Calculated properties

crystal  symmetry  functional  half-Heusler (C1_b) relative energy E_rel [meV per atom]
RbHgAs  P63/mmc, hexagonal  r2SCAN+rVV10  374